First-principles data

PBEsol ΔSCF on r²SCAN+rVV10 geometries run on hydroxylated monoclinic HfO2 (001) facet with 7.6 μ-OH groups per nm², surface Hf atom (bonded to 6 O, and to F of the adsorbate; 1.1 Å below the adsorbate-free surface's top heavy atom) beside intact adsorbed XeF2, surface concentration Γ = 0.95 nm⁻² (remark: its lab check passed, but had no case like this; at best metastable, as a reacted form is lower; less sure for a transition metal in a compound) finished: Hf 4f7/2 relative binding energy (substrate line set to zero) = 0.05 eV
optB86b-vdW on r²SCAN geometries run on Ta2C (ditantalum carbide) in P-3m1, no. 164, vacancy-mediated migration of Ge, occupying the Ta lattice site, associated with a missing Ta atom (remark: not checked against measurements) finished: solute–vacancy binding energy (positive = attractive) = 1.52 eV
B3LYP-D4/C-PCM with no outer waters run on Pt(SO4)2(H2O)2²⁻ ion in water solution, square planar, singlet, ligand bound by 2 sulfuryl O; ligand, in any protonation state: sulfate finished: Pt–O(sulfuryl) bond length = 2.024 Å, length of the Pt–O(aqua) bond = 2.065 Å
DFT-r2SCAN run on Ti2AlC in P63/mmc, no. 194, La-on-Al substitution finished: La Bader charge = 0.14 e, local magnetic moment on La = 0 μ_B, relaxation volume = 10.4 Å3, nearest La–Ti separation = 2.94 Å, nearest La–Al separation = 3.21 Å
PBEsol on rescaled r²SCAN geometries run on Ti2CN in I41/amd, B trapped at a vacancy of C, B next to 6 Ti (remark: not checked against measurements; the lone vacancy reconstructs, with one N atom moved from its own site to a site of C) finished: vacancy trapping energy of interstitial boron neglecting zero-point energy (positive when trapping is favorable) = 3.25 eV, Eb(B–vacancy) for interstitial B (positive = bound, incl. r²SCAN ZPE) = 3.27 eV
r²SCAN+rVV10 run on hydroxylated hexagonal La2O3(0001), with 10.0 OH per nm², C atom (in C4H10Al; bonded to 3 H and C; one of 2 alike) of the adsorbed product of the step O-H* + AlEt3 → O-AlEt2* + C2H6, coverage 0.83 per nm² (remark: one of several forms of this termination; the surface is metastable, as it has a lower form; the product may have lower forms) finished: length of the shortest carbon–hydrogen bond = 1.09 Å, distance from C to its farthest bonded H neighbor = 1.10 Å, bond length d(C-C) = 1.54 Å, z coordinate relative to the highest non-hydrogen atom of the slab without adsorbate = 2.7 Å
r²SCAN+rVV10 run on initially clean Cu2O(111) with 4.8 adsorbed HCl molecules per nm², periodic surface cell, 1.24 nm² in area (remark: a rebuilt layer, which a real surface needn't reach; from a provisional projection) finished: average Cl–Cu ICOHP of added Cl bonded to 1 Cu = -3.24 eV, mean ICOBI per Cl–Cu bond, added Cl with 1 Cu neighbors = 0.48
r²SCAN with HSE06 band edges run on MgZn3Se4 in P-43m, As on Se's site, an ordered alloy (remark: a charge may not be stable; the host's gap may be too narrow; this method missed its lab check) finished: ε(2+/+) − Ev = 0.08 eV, Ec − ε(2+/+) = 2.56 eV, ε(+/0) − Ev = 0.23 eV, Ec − ε(+/0) = 2.41 eV